| compound | symmetry | case | theory | remark | result | lab value |
|---|---|---|---|---|---|---|
| Sc5C2Br9 | P-1 | - | r2SCAN | - | atomic volume 27 Å3/atom | - |
| Dy2Sn2O7 | Fd-3m | - | HSE06 | without spin-orbit coupling | electron complexity factor (HSE06) 1; HSE06 electron effective mass along the lightest direction 0.35 m_0; HSE06 electron effective mass along the heaviest direction 0.35 m_0; minimum same-k energy spacing from the lowest conduction band to the next near the conduction band minimum in HSE06 1.82 eV; assured Fermi surface complexity factor for electrons from HSE06 1; assured electron density-of-states effective mass (HSE06) 0.35 m_0 | - |
| epsilon-Cu15Si4 | - | - | r2SCAN | - | mass density 7.97 g/cm3; formation energy with respect to competing phases 2 meV atom⁻¹; cohesive energy (E_coh) 4.14 eV/atom; density of states at the Fermi level 0.20 per eV per atom | density 7.78 g/cm³ (cubic) |
| ordered In0.875Ga0.125P | F-43m | - | r2SCAN | - | r2SCAN electronic dielectric constant 9.66 | - |
| AgReO4 | I41/a | - | an optimally tuned hybrid (PBE-based, with a spin-orbit correction) | - | calculated difference between the minimum direct gap and the fundamental gap with the optimally tuned hybrid functional 0.16 eV | - |
| Ba2Zn2(AsO4)2(TeO3) | P21/c | - | r2SCAN | - | incompressibility 49 GPa | - |
| TlLaTe4 | P4/nbm | - | HSE06 | - | calculated direct gap Eg^dir 1.74 eV; calculated band gap with SOC 0.73 eV | - |
| Ti2CuIn | P4/mmm | (201) surface plane | r2SCAN+rVV10 | - | vacuum work function 4.1 eV | - |
| CaTeO4 | Pbcn | - | HSE06 | - | calculated direct gap Eg^dir 4.35 eV; calculated band gap with SOC 4.36 eV | - |
| Cu2HgSnSe3S | Cm | (010) surface plane | r2SCAN | - | surface energy per unit area 0.4 J/m2 | - |
| MoBrCl3 | P-1 | - | r2SCAN+U+rVV10 | - | G-modulus 9 GPa; E-modulus 23 GPa | - |
| BaAu2S2 | I41/amd | face: (0 0 1) | r2SCAN, with faces that a learned potential relaxed and DFT didn't | - | formation energy of a 5 nm nanoparticle from MLIP-relaxed slabs (no DFT relaxation) -0.971 eV/atom | - |
| NbMo3 | Fm-3m | - | r2SCAN | - | ΔHf -0.1 eV/atom | - |
| BaTeF6 | Fdd2 | - | r2SCAN+rVV10 | - | mass density 5.04 g/cm3; formation energy with respect to competing phases 0 meV atom⁻¹; cohesive energy (E_coh) 4.32 eV/atom | - |
| La4InTe3 | I4/mmm | pair: In Te | PET-MAD, in a cluster expansion on structures that the potential relaxed and DFT didn't | - | order–disorder Tc (MLIP cluster expansion) 490 K; temperature for complete loss of chemical long-range order from an MLIP cluster expansion (CE) 550 K; anti-site defect concentration at T = 1000 K (MLIP-trained CE) 75 %; chemical ordering energy from a cluster expansion fitted to a machine-learning potential 26 meV atom⁻¹ | - |
| PF5 | P63/mmc | - | r2SCAN+rVV10 | - | mass density 2.80 g/cm3; formation energy with respect to competing phases -901 meV atom⁻¹; cohesive energy (E_coh) 4.16 eV/atom | - |
| Zr2CuGe2 | C2/m | (001) surface plane | r2SCAN | - | vacuum work function 4.7 eV | - |
| CaTi2N3 | Immm | - | the RPA on formation and cohesion (on r2SCAN's orbitals) | - | RPA cohesive energy 5.68 eV/atom | - |
| BaSrCaMoO6 | F-43m | - | HSE06 | - | calculated VBM–CBM gap 3.5 eV | - |
| Cu2MgSnTe4 | I-42m | - | r2SCANh | - | atomic volume 30 Å3/atom | - |
| Tc2Al | I4/mmm | (105) surface plane | r2SCAN | - | surface energy per unit area 3.0 J/m2 | - |
| Rb4MgBr6 | R-3c | - | r2SCAN+rVV10 | - | ΔHf -1.9 eV/atom | - |
| alpha-Mg2V2O7 | P21/c | - | r2SCAN | - | mass density 3.39 g/cm3; formation energy with respect to competing phases -10 meV atom⁻¹; cohesive energy (E_coh) 5.75 eV/atom | Mg2V2O7 (triclinic, P-1): density 3.26 g/cm³ (calculated from unit cell, X-ray) |
| Ca23PdZr4O32 | Cmmm | - | r2SCAN0 | - | atomic volume 14 Å3/atom | - |